LAK on r2SCAN geometries predicts that the nearest metal to an H on metal at an O vacancy holding two H (charge +2) in reduced-density amorphous InGaZnO4 (ρ = 5.24 g cm⁻³) (remark: such values missed their lab check; a learned potential made the glass; some sites include a lasting rearrangement of the glass) has a mean absolute ⁷¹Ga quadrupolar coupling constant C_Q over 6 sites where that atom is Ga of 14.1 MHz, an absolute ⁷¹Ga C_Q (lowest of 6 sites where that metal is Ga) of 9.8 MHz, a maximum absolute ⁷¹Ga quadrupolar coupling constant C_Q among 6 sites where that atom is Ga of 21.4 MHz and a ⁷¹Ga NMR C_Q magnitude spread (1σ, 6 sites where that atom is Ga) of 5.2 MHz.
LAK on r2SCAN geometries predicts that the metal atom (of those within 4 Å) whose 1s level changes most at interstitial H (charge +1) in amorphous In-Ga-Zn-O (In:Ga:Zn = 1:3:2) (remark: such values missed their lab check; a learned potential made the glass) has a maximum absolute ⁷¹Ga quadrupolar coupling constant C_Q among 8 sites where that atom is Ga of 35.7 MHz and a ⁷¹Ga NMR C_Q magnitude spread (1σ, 8 sites where that atom is Ga) of 9.7 MHz.
DFT-r2SCAN predicts that the nearest metal to an H on metal at an O vacancy holding one H (charge +1) in amorphous In-Ga-Zn-O (In:Ga:Zn = 1:1:4) (remark: such values missed their lab check; a learned potential made the glass; some sites include a lasting rearrangement of the glass) has a maximum absolute ⁷¹Ga quadrupolar coupling constant C_Q among 5 sites where that atom is Ga of 30.9 MHz and a ⁷¹Ga NMR C_Q magnitude spread (1σ, 5 sites where that atom is Ga) of 7.9 MHz.
LAK on r2SCAN geometries gives the metal atom (of those within 4 Å) whose 1s level changes most at interstitial H (charge +1) in amorphous In-Ga-Zn oxide (In:Ga:Zn = 1:4:1) (remark: such values missed their lab check; a learned potential made the glass; some sites include a lasting rearrangement of the glass) a mean absolute ⁷¹Ga quadrupolar coupling constant C_Q over 7 sites where that atom is Ga of 19.0 MHz, an absolute ⁷¹Ga C_Q (lowest of 7 sites where that metal is Ga) of 10.6 MHz, a maximum absolute ⁷¹Ga quadrupolar coupling constant C_Q among 7 sites where that atom is Ga of 26.6 MHz and a ⁷¹Ga NMR C_Q magnitude spread (1σ, 7 sites where that atom is Ga) of 5.2 MHz.